Simulation summary

SnGaSbO6 (space group Cm, monoclinic)
functional: HSE06 hybrid DFT
calculated least direct gap: 3.16 eV
density: 6.29 g/cm³
energy above competing phases: 84 meV/atom

Cs2SnH2F4 (space group C2/m)
functional: r²SCAN+rVV10
calculated least direct gap: 5.67 eV

Ca3SbP (space group Pm-3m, cubic)
functional: HSE06 hybrid DFT
calculated least direct gap: 1.22 eV

SnSr2Se4 (space group Fd-3m, cubic)
functional: HSE06 hybrid DFT
calculated least direct gap: 0.67 eV

MnCs2Te2 (space group Ibam, orthorhombic)
functional: HSE06 hybrid DFT
calculated least direct gap: 3.35 eV

ScYCCl2 (space group P3m1, trigonal)
functional: HSE06+D3
calculated least direct gap: 1.83 eV
density: 3.75 g/cm³

monocalcium aluminate (space group Fd-3m, cubic)
functional: HSE06 hybrid DFT
calculated least direct gap: 6.32 eV
density: 3.50 g/cm³
lab value: CaAl2O4 (monoclinic, P21/c): density = 2.98 g/cm³ (298 K)

Au2MgF12 (space group P-4m2, tetragonal)
functional: HSE06 hybrid DFT
calculated least direct gap: 3.53 eV
calculated band gap with spin-orbit coupling: 3.47 eV